trigonal Pd1 Sn2 Zr6 (P31m, No. 157), neutral Sn monovacancy (VSn), relative to the pure elements, supercell of 27 atoms | DFT (PBEsol) | formation energy E_f 3.93 eV
cubic Rh1 V7 (Im-3m, No. 229), neutral vanadium monovacancy (v_V) (next to 2 Rh and 6 V), 32-atom supercell | TASK | mean density of states in a window of roughly ±0.4 eV centred on E_F 1.119 states/eV per atom
NbW3Se7Te (P3m1), neutral Se vacancy (site 3 of 7), 48-atom cell, from the pure elements | PET-OMAD-S (machine-learned potential) (remark: doubtful: it includes the strain energy of another functional's geometry) | formation energy E_f 3.54 eV
MnCu2Al Heusler alloy, Si substituting for Al (SiAl), with 25% silicon | HSE12s | net magnetic moment of the simulation cell (spin only) 17.7 μB | maximum site-projected spin moment 4.494 μB
Sn3Ge2Si7 (Cm), Al substituting for Sn (next to 3 Si and 1 Sn), 11.1% Al | MS-B86bl | mean density of states in a window of roughly ±0.4 eV centred on E_F 0.057 states/eV per atom
Sc4RuPd3 (P4/mmm), (110) surface, 6.8 Å film | HISS | E_vac − E_F 3.85 eV
As1 Pt1 Sr1, (11-20)-oriented slab, ~11 Å thick, indexed on the ordered crystal's axes | DFT (PBEsol) | a 4.419 Å | lattice parameter b 7.363 Å | mean nearest-neighbour distance 2.656 Å | thickness between the outermost atoms 8.958 Å
trigonal Cd1 Mg1 S1 Se1 (P3m1, No. 156), As substituting for S (AsS) (next to 3 Cd and 1 Mg), on 1 of 8 sublattice sites | HSE06 hybrid DFT | calculated largest eigenvalue gap in the neighborhood of the Fermi level 1.525 eV | calculated energy of the lowest unoccupied state relative to the highest occupied state 0.000 eV | maximum site-projected spin moment 0.312 μB
Ni2Cu (C2/c) | DFT (PBEsol) | minimum atomic pair distance r_min 2.451 Å
cubic In1 Ti3 (Pm-3n, No. 223), neutral Ti on the In site (TiIn), 32-atom supercell | TM | mean density of states in a window of roughly ±0.4 eV centred on E_F 1.410 states/eV per atom
trigonal Ge1 La3 S2 (P-3m1, No. 164) | r2SCAN meta-GGA | calculated energy band gap 0.00 eV
Ba2CdSb2 (Cmc21), (100) surface, 9.7 Å film | HSE06 hybrid DFT | calculated energy band gap 1.10 eV
(0 0 1)-oriented orthorhombic Al1 Ta3 surface (Cmcm, No. 63), film thickness 7.0 Å | HSE06 hybrid DFT (remark: doubtful: it includes the strain energy of another functional's geometry) | surface energy γ 2.61 J m⁻²
tetragonal Bi4 Sc5 Sn1 (I4/m, No. 87) | PET-MAD-S 1.6 (machine-learned potential) | lowest zone-center optical phonon frequency (negative if imaginary) 19.65 1/cm
monoclinic B4 Ta3 W1 (Cm, No. 8) | MACE-MPA-0 (machine-learned potential) | transverse acoustic velocity v_T in polycrystalline form 3.786 km/s | Debye characteristic temperature from elastic data 561.5 K
AuSn4Sb (C2/c) | r2SCAN meta-GGA | mean density of states in a window of roughly ±0.4 eV centred on E_F 0.453 states/eV per atom
(0 1 0)-oriented monoclinic S1 Se5 Sn5 surface (C2/m, No. 12), film thickness 8.7 Å | r2SCAN meta-GGA | surface energy γ 0.24 J m⁻²
trigonal Mn3 Ta1 (P3m1, No. 156), Pb substituting for Ta (PbTa) (next to 13 Mn and 3 Ta), on 1 of 9 sublattice sites | DFT (PBEsol) (remark: not the ground state; doubtful) | substitution energy 2.47 eV
tetragonal Co2 Mg1 V1 (P4/mmm, No. 123) | r2SCAN meta-GGA | mean density of states in a window of roughly ±0.2 eV centred on E_F 0.483 states/eV per atom | Fermi-surface average of v_F 3.423 10⁵ m/s | spin polarisation in the vicinity of the Fermi level 39.78 % | maximum site-projected spin moment 1.085 μB
monoclinic Ag2 Al7 Ca1 Sr2 (C2/m, No. 12) | r2SCAN meta-GGA | a 9.900 Å | lattice parameter b 5.711 Å | c-axis lattice parameter 9.647 Å
glaserite-type Rb3NaRu2O8, neutral O monovacancy (VO) (2-fold site), 42-atom supercell | DD-r2SCANH | calculated largest eigenvalue gap in the neighborhood of the Fermi level 4.042 eV | calculated energy of the lowest unoccupied state relative to the highest occupied state 4.042 eV | net magnetic moment of the simulation cell (spin only) 12 μB | maximum site-projected spin moment 1.360 μB
Ti4GaGe7 (C2), neutral Ge vacancy (site 2 of 5), 48-atom cell | DFT-LDA | mean density of states in a window of roughly ±0.4 eV centred on E_F 0.389 states/eV per atom
(1 0 0)-oriented tetragonal Al4 Ir3 Rh1 surface (I4/mmm, No. 139), film thickness 4.2 Å | r2SCAN meta-GGA | surface energy γ 2.32 J m⁻²
tetragonal Br4 Cl2 Cs2 Ru1 (I4/mmm, No. 139), neutral Ru monovacancy (VRu), 36-atom supercell | r2SCAN meta-GGA | mean density of states in a window of roughly ±0.4 eV centred on E_F 0.403 states/eV per atom | spin polarisation in the vicinity of the Fermi level -62.59 % | net magnetic moment of the simulation cell (spin only) 6.01 μB | maximum site-projected spin moment 1.531 μB